Calculated properties

wurtzite AlN, hafnium-sulfur pair (HfAl–SN), charge 0, spin 1, about C3v symmetry, nucleus: Al with 4 N at 1.84 to 1.91 Å, 3.2 Å from the atom with the most spin, mean of 6 alike by hybrid DFT (HSE06) (remark: the sign means little, as η is near 1) → ²⁷Al quadrupolar coupling constant -3.50 MHz, asymmetry parameter of the electric-field-gradient (EFG) tensor 0.90
theta-Al2O3 (C2/m, no. 12), silicon at the aluminum position (SiAl), charge 0, spin 1/2, on the Al site with 4 O at a mean 1.77 Å, about C1 symmetry, nucleus: Al with 6 O at 1.82 to 2.01 Å, 3.28 Å from the atom with the most spin by PBEsol on HSE06 geometries (remark: this charge is never the stable one) → ²⁷Al quadrupolar coupling constant -4.69 MHz, atomic spin population (Voronoi partitioning) 0.018 electrons
Si2N2O (Cmc21), Al on Si's site next to Al on Si's site, charge -1, spin 1/2, about C1 symmetry, nucleus: Al with 1 O at 1.70 Å and 3 N at 1.81 to 1.87 Å, part of the defect, 1.87 Å from the atom with the most spin by hybrid DFT (HSE06) → ²⁷Al quadrupolar coupling constant 6.66 MHz, asymmetry parameter of the electric-field-gradient (EFG) tensor 0.69, atomic spin population (Voronoi partitioning) -0.001 electrons, PAW-sphere s spin population of the atom -0.003 electrons, PAW-sphere p spin population of the atom -0.005 electrons, d-orbital spin population in the atom's PAW sphere 0.001 electrons
anatase TiO2, aluminum-nitrogen pair (AlTi–NO), charge +1, spin 1/2, about Cs symmetry, nucleus: Al with 4 O at 1.77 to 1.89 Å and 1 N at 1.88 Å, part of the defect, 1.88 Å from the atom with the most spin by hybrid DFT (HSE06) → ²⁷Al quadrupolar coupling constant -8.05 MHz, asymmetry parameter of the electric-field-gradient (EFG) tensor 0.06, atomic spin population (Voronoi partitioning) -0.002 electrons, PAW-sphere s spin population of the atom -0.003 electrons, PAW-sphere p spin population of the atom -0.003 electrons, d-orbital spin population in the atom's PAW sphere 0.001 electrons